Relaxed structures from a DFT study of interstitial In near the interface of amorphous Al2O3 on amorphous InGaZn4O7

They can include metastable forms and reference structures, such as a clean host or a free molecule. Learned potentials proposed many of the starting structures, and made any amorphous part.

A periodic cell (Al52Ga11In12O155Zn44, charge +3), relaxed in r2SCAN:
274
Lattice="11 0 0 0 11 0 0 0 25.5228" pbc="T T T"
O 5.469 3.831 0.031
Zn 3.542 4.33 0.031
O 2.173 0.26 0.068
Zn 0.54 1.29 0.081
Al 3.598 1.304 0.077
Zn 2.471 6.803 0.104
O 8.542 7.728 0.18
Al 10.647 4.569 0.278
Zn 10.547 7.885 0.44
Zn 5.105 8.57 0.396
Ga 6.642 0.475 0.455
In 7.544 5.814 0.525
O 6.979 9.704 0.631
O 3.214 8.738 0.737
Zn 8.666 2.33 1.307
O 2.991 5.581 1.435
O 6.004 7.104 1.471
O 3.989 1.819 1.738
O 10.423 1.532 1.756
O 7.762 4.029 1.83
In 5.747 3.203 2.018
O 6.848 1.382 2.089
O 10.766 4.437 2.076
O 0.767 7.659 2.149
In 7.743 8.38 2.13
Zn 1.237 5.759 2.402
Zn 4.469 6.396 2.458
Zn 2.373 8.797 2.516
O 8.808 6.634 2.644
Zn 10.784 10.867 2.651
O 9.494 9.455 2.943
O 1.72 10.587 3.043
Ga 3.061 0.93 3.103
Zn 0.318 2.773 3.08
O 4.804 4.593 3.256
Zn 6.303 0.272 3.546
In 8.922 4.75 3.547
Zn 10.371 7.678 3.556
O 3.767 7.833 3.651
O 6.926 9.407 3.724
O 2.074 2.359 3.787
O 4.448 0.034 3.923
O 1.73 5.48 4.326
Zn 5.22 8.824 4.531
Ga 8.729 10.186 4.532
In 3.224 3.92 4.608
O 7.293 3.943 4.599
O 10.266 3.388 4.69
O 10.351 0.246 4.755
Zn 5.926 5.232 4.777
Zn 2.403 7.251 4.978
O 0.707 8.337 4.97
Zn 1.081 10.288 5.015
O 7.532 0.563 5.13
O 9.598 6.228 5.187
O 6.472 6.968 5.453
O 4.577 2.577 5.63
In 0.253 4.925 5.773
Zn 4.456 0.497 5.857
Zn 9.922 1.728 5.936
O 8.86 8.951 5.906
In 6.835 2.535 5.996
O 4.301 5.242 5.96
Ga 8.173 7.206 6.023
O 2.514 0.084 6.077
O 5.259 9.587 6.302
O 1.787 3.692 6.616
Zn 4.884 6.948 6.714
Zn 1.834 1.694 6.759
O 3.075 7.696 6.754
In 10.695 8.088 6.831
Zn 7.012 10.538 6.806
O 8.537 2.253 7.188
Zn 2.688 9.534 7.331
O 5.865 1.123 7.355
In 4.387 3.817 7.516
O 0.51 6.191 7.467
O 0.109 1.64 7.658
O 0.79 9.505 7.749
O 8.848 7.137 7.797
O 6.367 3.9 7.943
Zn 2.346 6.64 8.212
Zn 5.412 8.947 8.238
O 3.079 2.263 8.395
Ga 1.827 3.694 8.536
O 5.653 6.947 8.493
Zn 9.804 2.881 8.597
O 7.115 9.776 8.561
Zn 0.236 0.037 8.747
Zn 4.439 0.905 8.723
Zn 7.096 2.174 8.734
Zn 7.154 5.591 8.803
O 3.884 10.057 8.818
Zn 10.148 5.782 8.945
O 3.14 4.963 8.96
O 8.714 4.525 9.288
O 0.338 3.978 9.476
In 8.521 8.575 9.464
O 9.749 10.259 9.808
O 2.422 7.58 9.862
O 5.806 1.379 10.084
O 8.624 2.08 10.09
O 10.387 7.206 10.254
O 1.428 0.133 10.376
O 7.545 7.017 10.459
Zn 5.592 7.177 10.461
In 2.894 9.502 10.653
Ga 8.683 0.426 10.864
Zn 5.674 10.477 10.88
Ga 1.048 7.263 11.03
Ga 8.424 3.732 11.081
Zn 3.424 5.177 11.069
O 6.606 4.003 11.3
O 4.812 8.752 11.255
Ga 5.44 2.588 11.4
O 3.716 3.235 11.374
Zn 0.411 4.411 11.435
O 7.441 10.217 11.393
In 2.283 1.659 11.512
Zn 10.941 10.124 11.498
O 3.903 0.165 11.682
Zn 8.943 6.913 11.827
O 9.6 4.956 11.855
O 1.699 5.785 12.018
O 4.899 6.091 11.966
O 1.257 8.828 11.993
O 0.617 2.689 12.208
O 9.794 0.414 12.321
O 9.476 8.586 12.705
O 8.383 2.635 12.85
Zn 6.456 5.306 12.812
Zn 4.78 7.792 13.032
O 5.601 1.714 13.173
Ga 10.115 2.036 13.222
Zn 7.978 9.666 13.176
Al 4.21 0.499 13.385
O 2.929 1.625 13.62
O 7.981 6.232 13.637
Zn 0.081 8.536 13.714
Zn 9.674 5.318 13.836
O 3.035 7.537 13.886
Zn 4.247 3.262 13.99
Al 2.046 6.063 14.05
O 6.35 8.369 14.115
Ga 7.111 2.454 14.16
O 2.66 4.388 14.21
Zn 1.455 2.739 14.256
O 0.269 6.623 14.265
O 6.16 4.077 14.385
O 4.234 10.032 14.368
O 0.139 1.274 14.503
O 10.4 3.713 14.456
O 7.198 10.705 14.607
O 1.258 9.646 14.798
Al 7.594 7.37 14.973
Al 2.874 8.934 14.95
Al 5.808 9.773 15.288
Al 0.337 10.969 15.571
O 7.798 1.918 15.78
O 9.094 7.778 15.829
O 4.216 2.895 15.927
O 9.68 10.384 15.944
Al 8.127 0.207 16.006
Al 6.029 4.901 16.028
O 4.372 5.492 16.029
O 1.91 6.002 16.02
Al 0.255 6.682 16.104
Al 10.688 3.73 16.173
Al 2.964 4.289 16.154
O 6.751 6.49 16.198
O 1.416 3.208 16.286
O 5.3 0.126 16.575
O 3.222 8.421 16.577
O 10.168 5.402 16.661
O 6.507 8.96 16.715
O 7.442 4.212 16.962
Al 9.734 8.935 16.974
O 0.882 0.47 17.085
Al 4.737 1.727 17.1
O 0.361 8.201 17.054
O 9.789 2.83 17.312
Al 3.475 6.387 17.381
Al 1.556 1.942 17.584
Al 7.902 2.53 17.557
Al 8.623 5.362 17.615
O 7.722 0.121 17.749
Al 6.405 7.484 17.794
Al 1.962 8.637 17.826
O 3.065 4.625 17.931
O 3.225 1.497 17.993
Al 6.095 10.271 18.005
O 6.062 2.425 18.114
O 5.003 6.538 18.391
O 7.767 6.6 18.548
O 2.402 7.145 18.593
O 9.437 9.435 18.656
O 2.243 9.999 18.862
O 1.032 2.904 18.96
O 5.921 8.82 19.055
O 8.689 1.937 19.185
Al 10.14 3.056 19.168
O 9.166 4.586 19.158
O 5.102 0.163 19.339
Al 8.917 0.163 19.263
Al 3.331 0.316 19.29
Al 2.47 4.136 19.49
Al 5.692 3.092 19.698
O 6.415 4.686 20.036
O 1.105 5.268 20.048
Al 5.149 5.923 20.044
O 3.899 3.074 20.112
O 0.695 8.387 20.124
Al 9.967 8.509 20.057
Al 8.125 5.637 20.166
O 10.656 0.247 20.253
Al 1.984 6.933 20.304
Al 1.168 10.115 20.415
O 9.283 7.009 20.465
O 3.534 5.566 20.619
Al 4.994 8.636 20.554
O 7.731 10.763 20.563
O 2.418 0.409 20.804
Al 6.096 0.336 20.896
O 10.493 3.018 21.001
O 3.263 8.328 20.953
O 5.895 2.07 21.134
O 5.813 7.148 21.166
Al 0.543 4.363 21.418
Al 10.729 1.4 21.681
O 9.518 9.182 21.661
O 5.258 9.963 21.663
Al 4.245 2.601 21.832
O 8.316 5.559 22.02
O 2.14 3.754 22.06
O 1.79 6.618 22.125
Al 8.992 7.301 22.189
Al 8.377 10.45 22.233
O 0.939 10.032 22.358
O 9.215 1.09 22.522
Al 3.255 5.332 22.482
Al 2.336 0.289 22.583
Al 2.915 8.077 22.711
O 3.944 1.133 22.778
O 4.67 4.077 22.769
O 10.767 4.844 22.944
O 6.799 0.312 22.976
O 1.048 1.568 22.97
O 7.593 7.95 22.993
Al 5.929 7.236 23.052
O 4.161 6.848 23.156
O 7.539 3.37 23.34
Al 8.956 4.553 23.265
O 10.379 7.489 23.307
Al 10.586 9.305 23.377
Al 5.034 10.548 23.388
Al 7.869 1.653 23.503
O 3.233 9.835 23.499
Al 0.756 6.36 23.634
Al 1.627 3.227 23.762
Al 6.023 4.213 23.893
O 8.93 9.938 23.916
O 2.292 5.093 24.103
O 5.741 8.861 24.119
O 6.468 5.881 24.168
O 1.876 7.871 24.188
Al 7.675 8.871 24.559
O 2.958 2.68 24.799
O 9.068 4.754 25.03
Al 2.101 9.535 25.016
O 5.029 0.392 25.089
O 0.344 3.14 25.054
O 0.273 9.551 25.097
O 7.984 1.473 25.237
O 0.37 6.131 25.444

A periodic cell (Al52Ga11In12O155Zn44, charge +3), relaxed in r2SCAN:
274
Lattice="11 0 0 0 11 0 0 0 25.5228" pbc="T T T"
O 2.234 0.277 0.049
Al 3.666 1.316 0.021
Zn 3.632 4.328 0.043
Zn 0.593 1.286 0.133
O 5.572 3.859 0.141
Zn 2.443 6.801 0.154
O 8.606 7.74 0.202
Al 10.714 4.569 0.336
Zn 10.584 7.885 0.415
Zn 5.129 8.636 0.373
Ga 6.709 0.477 0.463
In 7.596 5.822 0.634
O 7.036 9.706 0.606
O 3.241 8.752 0.771
Zn 8.701 2.283 1.37
O 3.046 5.56 1.439
O 6.061 7.195 1.446
O 4.031 1.843 1.682
O 10.493 1.535 1.823
O 7.835 3.956 2.035
O 6.953 1.324 2.09
O 10.886 4.452 2.147
O 0.848 7.59 2.138
In 7.777 8.447 2.145
In 5.795 3.149 2.177
Zn 4.501 6.507 2.343
Zn 1.39 5.721 2.517
O 8.717 6.604 2.637
Zn 2.373 8.811 2.566
Zn 10.741 10.871 2.753
Ga 3.121 0.905 2.984
O 9.56 9.368 3.017
O 1.729 10.64 3.009
Zn 0.419 2.742 3.144
O 4.987 4.847 3.255
Zn 10.466 7.639 3.499
In 9.068 4.764 3.574
O 3.835 7.863 3.625
O 6.993 9.538 3.749
Zn 6.376 0.52 3.752
O 2.237 2.358 3.812
O 4.438 10.913 3.826
O 5.477 2.413 4.286
O 2.032 5.4 4.41
Zn 5.226 8.98 4.402
In 3.539 3.818 4.521
O 10.317 3.33 4.735
Zn 5.96 5.709 4.67
Ga 8.739 10.022 4.66
O 10.392 0.148 4.829
O 1.084 8.428 4.864
O 10.032 6.303 5.034
Zn 1.23 10.406 5.002
Zn 2.672 7.225 5.062
O 7.679 4.878 5.217
O 7.75 0.498 5.334
O 6.532 7.27 5.598
Zn 4.358 0.57 5.66
In 0.481 4.811 5.758
Zn 9.599 1.617 5.919
In 6.584 3.079 5.939
Ga 8.317 6.771 5.904
O 9.018 8.66 5.906
O 4.877 4.521 5.984
O 2.526 0.176 6.237
O 5.048 9.705 6.25
In 10.912 8.067 6.54
O 1.923 3.579 6.716
O 3.364 7.343 6.88
Zn 6.748 10.904 6.899
O 5.474 1.469 7.016
Zn 1.65 1.649 7.045
O 8.259 2.566 7.107
Zn 5.951 8.287 7.202
Zn 3.194 9.489 7.3
O 0.544 6.211 7.394
O 10.826 1.386 7.64
In 4.511 5.612 7.663
O 8.726 6.779 7.759
O 1.146 9.172 7.819
Zn 2.042 7.104 8.335
O 7.089 9.61 8.326
Zn 4.336 1.164 8.612
Ga 2.037 3.813 8.587
O 5.746 6.967 8.579
Zn 7.204 2.581 8.711
Zn 9.927 2.801 8.658
O 5.89 4.23 8.694
Zn 0.381 10.768 8.701
Zn 10.229 5.68 8.877
O 4.083 10.243 8.926
O 2.678 2.125 8.985
Zn 7.348 5.716 8.96
O 3.056 5.234 9.096
In 8.722 8.441 9.155
O 8.745 4.416 9.317
O 0.4 4.038 9.38
O 9.728 10.176 9.698
Zn 5.847 9.796 9.838
O 5.755 1.827 9.87
O 8.666 2.068 10.078
O 10.437 7.21 10.119
O 2.501 7.634 10.082
O 1.403 0.05 10.397
Ga 5.281 3.595 10.359
O 7.622 7.2 10.433
Zn 5.654 7.197 10.522
Ga 8.71 0.368 10.715
In 2.99 9.606 10.707
Ga 0.984 7.376 11.107
In 2.36 1.8 11.243
Ga 8.464 3.715 11.156
Zn 3.283 5.496 11.186
O 3.746 3.531 11.345
O 4.898 8.811 11.259
O 7.155 10.538 11.253
O 6.701 4.156 11.38
Zn 0.397 4.426 11.38
Zn 5.862 0.941 11.574
Zn 10.996 10.225 11.569
O 3.937 0.292 11.692
Zn 8.937 6.955 11.831
O 9.61 5.022 11.854
O 0.567 2.651 12.034
O 4.931 6.158 11.999
O 1.564 5.862 12.079
O 1.218 8.885 12.101
O 9.678 0.379 12.265
O 9.4 8.654 12.652
O 8.384 2.645 12.865
Zn 6.47 5.352 12.901
Zn 4.777 7.866 13.049
Zn 7.863 9.719 13.047
Ga 10.121 2.007 13.137
O 5.587 1.581 13.401
Al 4.067 0.563 13.457
O 2.862 1.778 13.458
O 8.01 6.297 13.657
Zn 4.258 3.314 13.824
Zn 9.695 5.359 13.849
Zn 10.962 8.588 13.766
O 3.034 7.561 13.881
Al 2.017 6.11 14.078
O 6.351 8.429 14.083
Ga 7.087 2.449 14.186
Zn 1.42 2.817 14.179
O 2.675 4.452 14.174
O 0.247 6.689 14.305
O 0.154 1.26 14.403
O 10.466 3.742 14.415
O 6.173 4.088 14.393
O 4.17 10.068 14.389
O 7.246 10.698 14.6
O 1.227 9.65 14.822
Al 7.598 7.449 14.983
Al 2.841 8.939 14.969
Al 5.797 9.836 15.273
Al 0.352 0.018 15.553
O 7.825 1.928 15.789
O 4.201 2.877 15.837
O 9.098 7.864 15.824
Al 8.146 0.216 16.008
Al 6.057 4.929 16.022
O 4.396 5.501 16.026
O 1.92 6.021 16.02
O 9.716 10.437 15.971
Al 10.715 3.763 16.149
Al 3.002 4.288 16.107
Al 0.277 6.71 16.135
O 1.437 3.234 16.245
O 6.768 6.523 16.183
O 5.324 0.162 16.558
O 10.173 5.431 16.644
O 3.218 8.424 16.586
O 6.467 8.97 16.689
O 7.47 4.241 16.949
O 0.938 0.525 17.043
Al 9.767 8.98 16.988
Al 4.757 1.77 17.058
O 0.375 8.212 17.094
O 9.818 2.87 17.293
Al 3.496 6.378 17.387
Al 7.935 2.564 17.543
Al 1.606 1.99 17.557
Al 8.647 5.379 17.623
O 7.737 0.098 17.748
Al 6.42 7.499 17.788
O 3.089 4.612 17.91
Al 1.984 8.64 17.857
O 3.266 1.533 17.987
Al 6.102 10.283 17.992
O 6.081 2.459 18.089
O 5.03 6.536 18.392
O 7.789 6.617 18.546
O 2.434 7.14 18.607
O 9.477 9.455 18.672
O 1.065 2.927 18.94
O 2.27 10.027 18.859
O 5.946 8.83 19.05
O 8.726 1.945 19.154
Al 10.18 3.07 19.158
O 9.194 4.598 19.157
O 5.135 0.181 19.331
Al 8.945 0.172 19.26
Al 3.362 0.347 19.285
Al 2.505 4.144 19.486
Al 5.719 3.102 19.691
O 6.454 4.692 20.04
O 3.933 3.085 20.128
O 1.145 5.273 20.066
Al 5.193 5.933 20.051
O 0.742 8.402 20.128
Al 10.011 8.518 20.062
Al 8.159 5.643 20.18
O 10.695 0.264 20.256
Al 2.033 6.936 20.323
Al 1.205 10.136 20.421
O 9.317 7.018 20.466
O 3.58 5.571 20.63
Al 5.042 8.641 20.564
O 7.774 10.779 20.567
O 2.462 0.424 20.809
Al 6.137 0.349 20.884
O 10.541 3.026 20.989
O 3.313 8.328 20.964
O 5.939 2.082 21.127
O 5.869 7.154 21.171
Al 0.582 4.367 21.438
Al 10.776 1.415 21.685
O 9.56 9.189 21.665
O 5.306 9.979 21.656
Al 4.303 2.615 21.853
O 8.382 5.558 22.04
O 2.186 3.772 22.079
O 1.838 6.623 22.139
Al 9.045 7.305 22.194
Al 8.425 10.467 22.237
O 0.98 10.053 22.363
O 9.264 1.104 22.526
Al 3.305 5.332 22.502
Al 2.38 0.303 22.59
Al 2.974 8.075 22.728
O 3.994 1.138 22.789
O 4.732 4.078 22.817
O 6.852 0.327 22.982
O 1.092 1.59 22.976
O 10.808 4.828 22.982
O 7.648 7.939 23.009
Al 5.987 7.225 23.072
O 4.219 6.842 23.161
Al 8.986 4.579 23.334
O 10.435 7.495 23.308
O 7.586 3.381 23.385
Al 10.635 9.316 23.379
Al 5.095 10.55 23.383
Al 7.927 1.662 23.522
O 3.281 9.837 23.502
Al 0.808 6.357 23.644
Al 1.67 3.246 23.782
O 8.98 9.941 23.916
Al 6.078 4.219 23.968
O 2.338 5.105 24.125
O 5.788 8.867 24.102
O 6.539 5.887 24.216
O 1.931 7.872 24.204
Al 7.735 8.865 24.566
O 3.038 2.706 24.769
Al 2.151 9.539 25.025
O 5.096 0.385 25.086
O 0.421 3.143 25.115
O 9.105 4.734 25.124
O 0.324 9.555 25.104
O 8.067 1.47 25.25
O 0.402 6.13 25.445

A periodic cell (Al52Ga11In12O155Zn44, charge +3), relaxed in HSE06:
274
Lattice="11 0 0 0 11 0 0 0 25.5228" pbc="T T T"
O 2.234 0.272 0.021
Al 3.667 1.307 -0.001
Zn 3.634 4.316 0.034
Zn 0.602 1.298 0.119
O 5.569 3.841 0.129
Zn 2.446 6.799 0.126
O 8.612 7.753 0.198
Al 10.723 4.577 0.315
Ga 6.711 0.476 0.443
Zn 10.593 7.887 0.398
Zn 5.134 8.639 0.357
In 7.618 5.842 0.627
O 7.04 9.708 0.591
O 3.237 8.748 0.745
Zn 8.706 2.277 1.352
O 3.057 5.568 1.419
O 6.071 7.202 1.427
O 4.038 1.83 1.659
O 10.505 1.536 1.814
O 7.848 3.955 2.021
O 6.952 1.323 2.066
O 10.895 4.462 2.122
O 0.845 7.588 2.136
In 7.777 8.452 2.131
In 5.815 3.152 2.156
Zn 4.509 6.516 2.326
Zn 1.401 5.723 2.496
Zn 2.371 8.817 2.54
O 8.698 6.599 2.617
Zn 10.738 10.88 2.761
Ga 3.131 0.917 2.974
O 9.552 9.371 3.013
O 1.74 10.651 3.009
Zn 0.425 2.761 3.13
O 5.006 4.859 3.236
Zn 10.463 7.648 3.494
In 9.065 4.769 3.56
O 3.836 7.872 3.61
Zn 6.385 0.53 3.739
O 6.992 9.53 3.73
O 2.264 2.383 3.789
O 4.446 10.939 3.83
O 5.503 2.445 4.25
O 2.042 5.393 4.401
Zn 5.222 8.998 4.392
In 3.568 3.837 4.473
O 10.324 3.354 4.712
Zn 5.98 5.695 4.672
Ga 8.733 10.007 4.656
O 10.381 0.146 4.825
O 1.083 8.428 4.865
O 10.03 6.297 5.015
Zn 2.675 7.229 5.046
Zn 1.222 10.406 4.996
O 7.691 4.869 5.209
O 7.742 0.471 5.329
O 6.551 7.259 5.601
Zn 4.325 0.544 5.669
In 0.487 4.817 5.737
Zn 9.581 1.607 5.929
In 6.565 3.07 5.927
Ga 8.328 6.76 5.901
O 9.035 8.645 5.896
O 4.865 4.516 5.98
O 2.498 0.177 6.248
O 5.036 9.691 6.25
In 10.919 8.062 6.527
O 1.872 3.587 6.743
O 3.35 7.329 6.874
Zn 6.725 10.914 6.898
O 5.443 1.469 6.989
Zn 1.639 1.66 7.059
O 8.217 2.55 7.084
Zn 5.969 8.281 7.192
Zn 3.184 9.486 7.311
O 0.516 6.208 7.378
O 10.812 1.376 7.654
In 4.503 5.615 7.655
O 8.715 6.784 7.763
O 1.125 9.168 7.808
Zn 2.029 7.086 8.326
O 7.087 9.607 8.325
Zn 4.339 1.186 8.611
Ga 2.027 3.824 8.6
O 5.726 6.967 8.573
Zn 7.248 2.66 8.732
Zn 9.969 2.777 8.718
O 5.877 4.252 8.705
Zn 0.365 10.748 8.708
Zn 10.212 5.681 8.882
O 4.078 10.26 8.93
O 2.666 2.133 8.984
Zn 7.341 5.729 8.959
O 3.047 5.247 9.082
In 8.708 8.437 9.157
O 8.72 4.395 9.322
O 0.395 4.052 9.404
O 9.708 10.163 9.707
Zn 5.842 9.807 9.836
O 5.77 1.839 9.861
O 8.681 2.066 10.107
O 10.428 7.203 10.133
O 2.471 7.662 10.067
O 1.406 0.049 10.402
Ga 5.28 3.594 10.355
O 7.611 7.207 10.43
Zn 5.638 7.198 10.517
Ga 8.703 0.362 10.727
In 2.987 9.613 10.697
Ga 0.981 7.378 11.109
In 2.362 1.797 11.249
Ga 8.455 3.71 11.18
Zn 3.278 5.479 11.21
O 4.881 8.812 11.249
O 3.727 3.526 11.299
O 7.144 10.555 11.262
O 6.69 4.132 11.399
Zn 0.388 4.428 11.409
Zn 5.851 0.962 11.573
Zn 10.994 10.218 11.563
O 3.928 0.294 11.701
Zn 8.923 6.962 11.835
O 9.596 5.018 11.867
O 0.578 2.646 12.044
O 4.931 6.16 12.001
O 1.562 5.869 12.084
O 1.208 8.88 12.108
O 9.684 0.379 12.264
O 9.393 8.651 12.671
O 8.395 2.642 12.893
Zn 6.462 5.341 12.914
Zn 4.765 7.875 13.047
Ga 10.131 1.996 13.14
Zn 7.854 9.716 13.059
O 5.594 1.571 13.415
Al 4.07 0.561 13.462
O 2.88 1.788 13.467
O 8 6.297 13.669
Zn 10.966 8.581 13.776
Zn 4.263 3.295 13.891
Zn 9.691 5.361 13.868
O 3.032 7.566 13.901
Al 2.024 6.113 14.106
O 6.343 8.431 14.091
Ga 7.092 2.439 14.205
Zn 1.426 2.814 14.196
O 2.682 4.457 14.193
O 0.255 6.687 14.327
O 0.158 1.26 14.412
O 10.483 3.75 14.428
O 6.172 4.077 14.413
O 4.165 10.072 14.403
O 7.247 10.69 14.621
O 1.224 9.657 14.837
Al 7.587 7.451 14.994
Al 2.834 8.944 14.986
Al 5.794 9.836 15.284
Al 0.352 0.025 15.568
O 7.824 1.917 15.809
O 9.08 7.877 15.834
O 4.205 2.881 15.879
Al 8.139 0.205 16.029
Al 6.055 4.926 16.037
O 4.397 5.499 16.044
O 1.924 6.018 16.039
O 9.718 10.444 15.989
Al 3.003 4.292 16.131
Al 10.726 3.775 16.158
O 6.764 6.518 16.191
Al 0.286 6.707 16.152
O 1.443 3.24 16.258
O 5.328 0.161 16.571
O 3.205 8.425 16.598
O 10.172 5.439 16.651
O 6.446 8.96 16.697
O 0.942 0.542 17.048
O 7.469 4.24 16.953
Al 9.765 8.981 16.992
Al 4.765 1.762 17.087
O 0.369 8.208 17.101
O 9.82 2.895 17.299
Al 3.497 6.377 17.401
Al 7.944 2.571 17.549
Al 1.615 1.998 17.569
Al 8.649 5.37 17.631
O 7.736 0.071 17.762
Al 6.419 7.493 17.796
O 3.092 4.616 17.926
Al 1.976 8.635 17.869
O 3.269 1.527 18.004
Al 6.102 10.271 18
O 6.092 2.458 18.106
O 5.028 6.54 18.403
O 7.786 6.605 18.549
O 2.429 7.136 18.612
O 9.486 9.451 18.676
O 1.069 2.933 18.946
O 2.261 10.024 18.863
O 8.742 1.932 19.136
O 5.956 8.823 19.058
Al 10.184 3.069 19.159
O 9.189 4.591 19.166
O 5.132 0.171 19.333
Al 8.948 0.162 19.261
Al 3.361 0.333 19.29
Al 2.512 4.148 19.501
Al 5.72 3.104 19.7
O 6.452 4.692 20.045
O 3.939 3.089 20.135
O 1.151 5.272 20.071
Al 5.194 5.933 20.057
O 0.745 8.401 20.132
Al 10.016 8.517 20.065
Al 8.158 5.644 20.18
O 10.694 0.259 20.257
Al 2.04 6.931 20.326
Al 1.2 10.136 20.424
O 9.311 7.022 20.462
O 3.584 5.567 20.632
Al 5.051 8.636 20.566
O 7.777 10.782 20.567
O 2.46 0.417 20.807
Al 6.14 0.347 20.884
O 10.545 3.02 20.985
O 3.324 8.318 20.959
O 5.937 2.078 21.128
O 5.872 7.151 21.176
Al 0.585 4.359 21.434
Al 10.781 1.408 21.681
O 9.558 9.187 21.661
O 5.31 9.979 21.65
Al 4.305 2.614 21.855
O 8.387 5.56 22.034
O 2.19 3.771 22.073
O 1.848 6.618 22.132
Al 9.045 7.306 22.189
Al 8.432 10.473 22.232
O 0.972 10.065 22.358
O 9.268 1.105 22.521
Al 3.307 5.328 22.5
Al 2.378 0.303 22.586
Al 2.987 8.067 22.718
O 3.992 1.136 22.785
O 4.735 4.072 22.821
O 6.856 0.329 22.969
O 1.095 1.594 22.965
O 10.809 4.828 22.971
O 7.654 7.927 23.014
Al 5.994 7.219 23.073
O 4.226 6.835 23.161
Al 8.988 4.586 23.329
O 10.44 7.493 23.291
O 7.595 3.385 23.383
Al 10.637 9.311 23.368
Al 5.095 10.546 23.372
Al 7.929 1.664 23.508
O 3.283 9.833 23.483
Al 0.811 6.356 23.627
Al 1.671 3.249 23.771
O 8.982 9.94 23.905
Al 6.085 4.216 23.969
O 2.341 5.103 24.115
O 5.792 8.867 24.086
O 6.544 5.881 24.221
O 1.932 7.874 24.178
Al 7.739 8.866 24.558
O 3.024 2.699 24.767
Al 2.151 9.537 24.999
O 5.098 0.378 25.07
O 0.419 3.15 25.096
O 9.112 4.749 25.114
O 0.328 9.548 25.085
O 8.065 1.469 25.232
O 0.411 6.136 25.426
